Simulation summary

Compound	Space group	System	Functional	Remark	Result
Pb5CdSeTe5	P3m1, No. 156	under biaxial strain of -1.6% in the (0001) plane	DFT-r2SCAN	-	directionally averaged hole effective mass (harmonic mean) 0.189 m₀; total energy per atom referenced to zero strain 3.673 meV/atom; mean in-plane stress (negative in compression) -1.082 GPa
AlB4Sb5	Imm2, No. 44	-	DFT-r2SCAN	doubtful: the gap is so narrow that the bands may be inverted	directionally averaged hole effective mass (harmonic mean) 0.207 m₀
Pb5ZnSTe5	P3m1, No. 156	-	r²SCAN+SOC	-	directionally averaged hole effective mass (harmonic mean) 1.056 m₀
K3Ag2AuAs2 (potassium silver gold arsenide)	C2/m, No. 12	under biaxial strain of +1.2% in the (001) plane	DFT-r2SCAN	-	directionally averaged hole effective mass (harmonic mean) 0.539 m₀; total energy per atom referenced to zero strain 1.008 meV/atom; mean in-plane stress (negative in compression) 0.501 GPa